{"formula": "MgAu7Al2", "sg": "I4/mmm", "case": "(100) surface", "xc": "r2SCAN", "work function [eV]": 4.74}
{"formula": "Pb3Ir2 (11-20)", "sg": "R-3c", "xc": "r2SCAN", "work function [eV]": 4.06}
{"formula": "ZrInSn", "sg": "I41/amd", "case": "(118) surface", "xc": "r2SCAN", "work function [eV]": 4.02}
{"formula": "HfZr2Rh3", "sg": "Immm", "case": "(112) surface", "xc": "r2SCAN", "work function [eV]": 4.09}
{"formula": "Co2B (111)", "sg": "I4/mcm", "xc": "r2SCAN", "work function [eV]": 4.70}
{"formula": "perovskite NbCaO3 (012)", "xc": "PBEsol", "work function [eV]": 3.04}
{"formula": "Zn2NiBa (041)", "sg": "Cmcm", "case": "spin polarization neglected", "xc": "r2SCAN", "work function [eV]": 2.96}
{"formula": "GaMg (310)", "sg": "I41/a", "xc": "r2SCAN", "work function [eV]": 3.75}
{"formula": "Cu3RhMg2 (11-26)", "sg": "R-3m", "xc": "r2SCAN", "work function [eV]": 4.02}
{"formula": "Fe5Ge (01-12)", "sg": "P-3m1", "xc": "r2SCAN", "work function [eV]": 4.67}
{"formula": "AlB2-type MgB2", "sg": "P6/mmm", "case": "(10-13) surface", "xc": "r2SCAN", "work function [eV]": 4.42}
{"formula": "InPdTi6 (201)", "sg": "Pm-3", "xc": "r2SCAN", "work function [eV]": 3.88}